Calculated properties

1. MgZn5O6 in C2/m, no. 12, (1 0 0) slab, slab thickness = 19.1 Å: DFT-LDA (remark: doubtful: it includes the strain energy of another functional's geometry) surface energy 1.00 J/m2
2. Ir4Rh4Ni, (110) film, ~11 Å thick, indexed on the ordered crystal's axes, outermost Ir replaced by Pt: GGA-PBEsol mean distance to the nearest neighbour 2.612 Å, height between the outermost atoms 9.288 Å, distance from a replaced site to the nearest atom of the rest of the film 2.616 Å
3. NbRhAl2, (110) film, ~8 Å thick, indexed on the ordered crystal's axes, outermost Al replaced by Co: GGA-PBEsol work function 4.50 eV
4. LaCoAl in P2_1/c, no. 14: SCAN+rVV10 (remark: doubtful: it includes the strain energy of another functional's geometry) energy of formation -0.35 eV/atom
5. LaInZnTe3 in P2_1/m, no. 11: Hartree-Fock shear modulus (Hill average) 6.86 GPa, Young's modulus (Hill average) 16.81 GPa, Poisson's ratio (Hill average) 0.226, longitudinal speed of sound in a polycrystal 2.125 km/s, transverse speed of sound in a polycrystal 1.265 km/s, elastic Debye temperature 116.9 K
6. PtIn2 in Fm-3m, Ta substituting for In, 12.5% Ta: HSEsol (remark: doubtful: the k-mesh, or the interpolation on it, may be too coarse) density of states within about 0.4 eV of the Fermi level 0.313 states/eV per atom
7. CaPdMnGe2 in I-4m2, (100) surface, 8.3 Å film: DFT-LDA work function 4.17 eV
8. AgCu3 in Imma, no. 74: HSE (remark: doubtful: it includes the strain energy of another functional's geometry) energy of formation 0.07 eV/atom
9. Ca2ZnO3 in Cmc21: HSE12s calculated band gap 4.37 eV
10. Nb8In in I4/mmm, no. 139: HSEsol density of states within about 0.2 eV of the Fermi level 0.809 states/eV per atom
11. MgCo4Sn6 in I-42m, (001) surface, 14.0 Å film: DFT-LDA work function 4.65 eV
12. Sc5Cu4Al in P4/mmm, no. 123: GGA-PBEsol energy of formation -0.31 eV/atom
13. Ir4CuGa3 in I4/mmm, no. 139, (1 0 0) slab, slab thickness = 4.2 Å: HISS work function 5.02 eV
14. Mn2Ge in I4/mmm: r2SCAN-L density of states within about 0.4 eV of the Fermi level 0.844 states/eV per atom, spin polarisation near the Fermi level 13.97 %, largest spin moment on one atom 2.994 μB
15. Sn2MnTe4 in C2/m, no. 12, (1 1 0) slab, slab thickness = 11.7 Å: DFT-LDA density of states within about 0.2 eV of the Fermi level 0.435 states/eV per atom, spin polarisation near the Fermi level 17.03 %, largest spin moment on one atom 3.574 μB
16. Ga4Al3As7 in P1, no. 1, neutral aluminum-on-gallium antisite (site 1 of 2), 42-atom cell, μi = μi(pure element): r2SCAN+D3(BJ) (remark: doubtful: it includes the strain energy of another functional's geometry) defect formation energy -0.32 eV